{"compound": "Nb2O5 (diniobium pentoxide)", "space_group": "Pmmn", "system": "+2.4% biaxial strain in the (001) plane, other dimensions held", "method": "DFT-PBE", "mean NN distance [Å]": 1.884, "min. O–1NN distance [Å]": 1.787, "maximum first-shell O–neighbour separation r_max [Å]": 2.275}
{"compound": "Pb2ScNbO6", "space_group": "Amm2", "system": "+1.5% uniaxial strain along [100]", "method": "PET-OMAD-S+D3(BJ) (machine-learned potential)", "strain energy [meV/atom]": 1.770, "uniaxial stress σ (positive in tension) [GPa]": 2.784}
{"compound": "MgZn2Te3", "space_group": "P-4m2", "method": "DFT-PBE", "hole effective mass mh* harmonically averaged over directions [m₀]": 0.292}
{"compound": "LiFeZr2O6", "space_group": "Pmm2", "system": "at 8 GPa", "method": "DFT (LDA)", "net magnetization [μB/atom]": 0.49}